Simulation summary

TaPd6Bi (P4/mmm), Pt substituting for Pd (Pt(Pd)) (next to 8 Pd and 4 Ta), 1-in-24 replacement by HSE → substitutional energy -0.32 eV
(100) ScNiC2 surface (P4/nmm), 5.0 Å thin film by r2SCAN+rVV10 → surface energy 2.46 J m⁻²
β-NaFeO2-type ZnGeN2, W substituting for Zn (W(Zn)), 1-in-8 replacement by optB88-vdW (remark: doubtful: it includes the strain energy of another functional's geometry) → substitutional energy 4.79 eV
Ti6ZnGa (Pm-3), Ge substituting for Ga, 1 in 4 by r²SCAN → D(E) averaged from about 0.4 eV below to about 0.4 eV above EF 1.105 states/eV per atom
(11-20) NiCuAl3 surface (R3m), 6.9 Å thin film by LDA → WF 4.46 eV
2H-MoSe2, Rh substituting for Mo (Rh(Mo)), 1-in-8 replacement by r2SCAN+D3(BJ) → total spin magnetic moment of the cell 3 Bohr magnetons, maximum local spin moment 0.821 Bohr magnetons
A15 Ti3Ir by r²SCAN → cell parameter a 4.995 Å [lab value: a = 5.008 Å (A15)]
GaAlNAs (Pmn21) by HSE → calculated band gap 0.00 eV